Simulation summary

When Nowotny–Juza lithium zinc nitride is calculated with vdW-DF-C09, the shear modulus (VRH average) is 116.8 GPa, the Hill-averaged Young's modulus is 282.4 GPa, the C11 is 355.0 GPa, the C12 is 65.18 GPa and the C44 is 101.1 GPa.
When HgZn3O4 in P3m1 is calculated with MACE-MPA-0 (machine-learned potential), the shear modulus (VRH average) is 21.51 GPa, the Hill-averaged Young's modulus is 60.49 GPa, the C11 is 144.2 GPa, the C12 is 85.65 GPa, the C13 is 80.74 GPa and the C33 is 194.4 GPa.
When CrZr₂HfN₄ in P4mm, no. 99 is calculated with MACE-MPA-0 (machine-learned potential) (remark: not the ground state), the shear modulus (VRH average) is 114.3 GPa, the Hill-averaged Young's modulus is 297.8 GPa, the C11 is 408.4 GPa, the C12 is 189.9 GPa, the C13 is 150.2 GPa and the C33 is 467.5 GPa.
When PdCoFe in P3m1, no. 156 is calculated with MACE-MPA-0 (machine-learned potential), the shear modulus (VRH average) is 62.85 GPa, the Hill-averaged Young's modulus is 166.1 GPa, the C11 is 251.7 GPa, the C12 is 105.9 GPa, the C13 is 94.41 GPa and the C33 is 305.1 GPa.